Computed values

Ho-Co-Ga compound HoCoGa [Pnma] / r2SCAN meta-GGA / average QTAIM atomic volume of Ho: 16.6 Å³ / average QTAIM atomic volume of Co: 17.2 Å³ / average QTAIM atomic volume of Ga: 19.3 Å³
Ti-Nb compound Ti₃Nb [Pmmn] / r2SCAN meta-GGA / atomic volume: 17 A^3/atom
lithium calcium borate (LiCaBO₃) [Pbca] / r2SCAN meta-GGA / G: 48.8 GPa / Young's modulus: 124 GPa / negative ratio of transverse to axial strain: 0.28 / crystal density: 2.85 g/cm3 / hydrostatic bulk modulus: 90.3 GPa / universal anisotropy: 0.60
Tl3BiPu2Te6 [C2/m] / HSE06 hybrid DFT / calculated band gap E_g: 1.0 eV
Cu₂NiPS₄ [I-4] / r2SCAN meta-GGA / band gap pressure coefficient: -18.1 meV/GPa / calculated hydrostatic deformation potential of the gap (dE_g/dlnV): 1.59 eV / calculated dE_g^dir/d ln V: 1.24 eV / log-log slope of magnetic moment versus volume: 0.76 / hydrostatic bulk modulus: 87.5 GPa
copper indium telluride (CuIn₅Te₈) [C2] / r²SCAN+rVV10 / electron effective mass for density of states calculations: 0.15 m₀ / CB effective density of states at 300 K: 1.5e+18 per cm³ / gap to the next-higher conduction band: 0.52 eV / hole effective mass: 0.55 m₀ / density of states effective mass of holes: 0.94 m₀ / effective valence band density of states (300 K): 2.3e+19 per cm³
BaSrIn2 [Pmm2] / r2SCAN meta-GGA / average QTAIM atomic volume of Ba: 30.3 Å³ / average QTAIM atomic volume of Sr: 23.0 Å³ / average QTAIM atomic volume of In: 44.1 Å³
Y₆GeSe₃S₂ [C2/m] / r2SCAN meta-GGA / Y 4d orbital occupancy per atom: 2.1 / Ge 4s orbital occupancy per atom: 1.3 / band center ε_4s − E_F of occupied Ge states: -8.91 eV / Ge 4p orbital occupancy per atom: 3.2 / band center ε_4p − E_F of occupied Ge states: -2.33 eV / Se 4p orbital occupancy per atom: 4.7
Y-Pd-Al compound Y₃Pd₃Al [Cmcm] / r2SCAN meta-GGA / average QTAIM atomic volume of Y: 16.7 Å³ / average QTAIM atomic volume of Pd: 28.6 Å³ / average QTAIM atomic volume of Al: 15.2 Å³
Ba3Zr2S7 [P42/mnm] / r²SCAN+rVV10 / hole eff. mass (ab plane): 2.9 m₀ / hole effective mass along the c axis: 36 m₀
V3GaAl [C2/m] / r2SCAN meta-GGA / average Bader charge of V: 0.30 e / average Bader charge of Ga: -0.88 e / average Bader charge of Al: -0.02 e
double perovskite Sr₂CoTeO₆ / r²SCAN+U shifted to the HSE06 gap / n(0): 1.95 / ε_∞: 3.81 / index of refraction at 589 nm: 1.99 / Δn (long-wavelength limit): 0.011 / 589 nm birefringence: 0.011 / V_d: 31